Computed values

* cleavage of hydrogen from surface-bound Mo(OH), with MoO and H both staying adsorbed, on Mo5Si3(110) terminated by silicon: optB88-vdW//rev-vdW-DF2 (remark: this method puts whole depositions too far uphill) reaction energy relative to isolated adsorbed species, without coadsorbate interactions -0.25 eV